Simulation summary

Within Boltzmann equation in the hybrid HSE06, Zn2SnGeP4 (space group I-4) is found to have a coherence fraction κC/κL at room temperature (HSE06, BTE) of 0.24 %, a HSE06 anisotropy ratio (max/min) of the lattice thermal conductivity at room temperature of 1.01, a smallest eigenvalue of the HSE06 κl tensor at room temperature of 32.85 W/(m·K), an average frequency-normalised phonon broadening at room temperature at the HSE06 level of 0.6 % and an average κL at room temperature (HSE06, BTE) of 33.00 W/(m·K).
LiNbO3-type ZnSnO3 (space group R3c) was studied in Boltzmann equation in the hybrid HSE06, where its coherence fraction κC/κL at room temperature (HSE06, BTE) equals 5.53 %, its highest-to-lowest directional ratio of lattice thermal conductivity κl at room temperature obtained by solving the BTE with HSE06 equals 1.15, its lattice thermal conductivity along the least conductive direction at room temperature (BTE, HSE06) equals 7.32 W/(m·K), its mode-averaged relative phonon linewidth ⟨Γ/ω⟩ (HSE06 + BTE, 300 K) equals 2.44 % and its κl,avg (HSE06, T = 300 K) equals 7.67 W/(m·K).